Calculated properties

Cs2IrF6 (space group Fm-3m) by AM05 → magnetic moment 0.11 μB/atom
CdCrRh4Ga2 (space group P4/mmm) by DFT-PBEsol → magnetic moment 0.00 μB/atom
Mn$_5$CoSi$_6$ (space group Immm) by BEEF-vdW (remark: not the ground state) → magnetic moment 0.72 μB/atom
VCo$_2$PdN (space group P4/mmm) by DFT (r2SCAN) → magnetic moment 0.81 μB/atom
fergusonite gadolinium niobate, +3% biaxial strain in the (001) plane by PBEsol+U+SOC → magnetic moment 1.16 μB/atom
Co3CuNi4 (space group Cm) by DFT (r2SCAN) → magnetic moment 1.06 μB/atom
WCo5PtAl (space group Amm2) by SOGGA → magnetic moment 0.41 μB/atom
HfCo4Ge3 (space group I4/mmm) by AM05 → magnetic moment 0.21 μB/atom
TbMnSb$_2$ (space group P4/nmm), +2.4% biaxial strain in the (001) plane, other dimensions held by DFT (r2SCAN) → magnetic moment 1.53 μB/atom
FeS (space group P-6m2) by DFT (LDA) (remark: not the ground state) → magnetic moment 0.89 μB/atom
thortveitite-type manganese pyrovanadate, -0.8% biaxial strain in the (001) plane by DFT-PBEsol (remark: doubtful: it relaxed to a cell whose proportions differ from the given one's by over 8%) → magnetic moment 0.91 μB/atom
W$_2$V$_2$STe$_7$ (space group P3m1), +1% biaxial strain in the (0001) plane by TM → magnetic moment 0.16 μB/atom
MnHg$_3$Se$_4$ (space group P-43m), +1% biaxial strain in the (111) plane, other dimensions held by DFT-PBEsol → magnetic moment 0.62 μB/atom
CaMgCo$_2$Si$_2$ (space group P-3m1), at 6 GPa by SCAN+rVV10 → magnetic moment 0.17 μB/atom
MnC18N5H16O4 (space group P-1) by mBEEF → magnetic moment 0.09 μB/atom
VNbFe$_4$ (space group F-43m), on the lattice of VReFe4 by rMS-RPBEl (remark: doubtful) → magnetic moment 0.70 μB/atom
CoFeAl (space group I4mm) by DFT (LDA) → magnetic moment 1.00 μB/atom
Fe$_2$AgS$_4$ (space group Fd-3m) by TM (remark: not the ground state) → magnetic moment 0.41 μB/atom
copper germanate (space group R3c) by TM → magnetic moment 0.20 μB/atom
Na2MnSnO4 (space group P2/m), spins alternating (100) planes by hybrid DFT (HSE06) → magnetic moment 0.00 μB/atom
MnNF (space group Pmn2$_1$) by DFT-PBEsol (remark: doubtful: it relaxed to a cell whose proportions differ from the given one's by over 8%) → magnetic moment 0.00 μB/atom
TlCuF3 (space group Pm-3m) by TM → magnetic moment 0.20 μB/atom
NaVS$_2$ (space group R3m) by DFT (LDA) (remark: not the ground state) → magnetic moment 0.50 μB/atom
CuFeCoSnGe (space group Pmma), spins 90° spiral by DFT (LDA) → magnetic moment 0.00 μB/atom